r2SCAN on r2SCAN+rVV10 geometries predicts that intact adsorbed MoF6 on Ru(0001)-(2×2) with 0.25 ML of O in hcp sites (surface coverage 0.99 nm⁻²) (remark: partly dissociated, with a bond stretched by over 18%) has a Φ (with adsorbate) of 6.47 eV.

r2SCAN on r2SCAN+rVV10 geometries gives intact adsorbed Hf(NMe2)4 on clean CoSi2(111) with the surface stacking sequence Si/Co/Si (surface coverage 0.91 nm⁻²) a Φ (with adsorbate) of 3.31 eV.

r2SCAN on r2SCAN+rVV10 geometries predicts that reacted SiH2I2 (split into SiH2 (on Ni and Si), I (on Ni) and I (on Si)) on pristine NiSi(010) in the Pnma setting with b as the smallest lattice parameter (surface coverage 0.89 nm⁻²) (remark: the thin slab distorts; the surface is metastable, as it has a lower form; other products may be lower) has a Φ (with adsorbate) of 4.82 eV.

r2SCAN on r2SCAN+rVV10 geometries gives adsorbed atomic O on Ir(111) (clean surface) (surface coverage 0.98 nm⁻²) a Φ (with adsorbate) of 5.63 eV.

r2SCAN on r2SCAN+rVV10 geometries gives the adsorbed product of the step InMe3 → InMe2* + Me* on Mo(110) (clean surface) (surface coverage 0.89 nm⁻²) (remark: the product may have lower forms) a Φ (with adsorbate) of 4.07 eV.

r2SCAN on r2SCAN+rVV10 geometries predicts that intact adsorbed SiMe3F on bare NiAl(110) (coverage 1.08 per nm²) has a Φ (with adsorbate) of 3.57 eV.

r2SCAN on r2SCAN+rVV10 geometries gives reacted WF6 (split into F4W (on Al and Ru) and 2 × F (on Al and Ru)) on clean (110) surface of RuAl (surface coverage 1.00 nm⁻²) (remark: other products may be lower) a Φ (with adsorbate) of 5.21 eV.

r2SCAN on r2SCAN+rVV10 geometries predicts that reacted Pt(MeCp)Me3 (split into C3H9Pt (on Si and Ti) and C6H7 (on Ti)) on bare C54-TiSi2(001) (coverage 0.64 per nm²) (remark: the thin slab distorts; the surface is metastable, as it has a lower form; other products may be lower) has a Φ (with adsorbate) of 3.51 eV.

r2SCAN on r2SCAN+rVV10 geometries gives intact adsorbed MgCp2 on Rh(111) (clean surface) (surface coverage 1.01 nm⁻²) (remark: partly dissociated, with a bond stretched by over 18%; at best metastable, as a reacted form is lower) a Φ (with adsorbate) of 3.83 eV.

r2SCAN on r2SCAN+rVV10 geometries gives intact adsorbed SiMe3(OMe) on W(110) (clean surface) (surface coverage 0.88 nm⁻²) a Φ (with adsorbate) of 3.60 eV.

r2SCAN on r2SCAN+rVV10 geometries gives intact adsorbed ZrCl4 on bare TiN(100) (coverage 0.86 per nm²) a Φ (with adsorbate) of 3.70 eV.

r2SCAN on r2SCAN+rVV10 geometries predicts that reacted SiHMe3 (split into C3H9Si (on N) and H (on Ta)) on clean c-TaN(100) with a distorted structure (surface coverage 0.65 nm⁻²) (remark: the thin slab distorts; the surface is metastable, as it has a lower form; other products may be lower) has a Φ (with adsorbate) of 3.06 eV.

r2SCAN on r2SCAN+rVV10 geometries gives the adsorbed product of the step MoOCl4 → MoOCl3* + Cl* on Cu(111) (clean surface) (surface coverage 1.14 nm⁻²) (remark: may be in another magnetic state; the product may have lower forms) a Φ (with adsorbate) of 5.39 eV.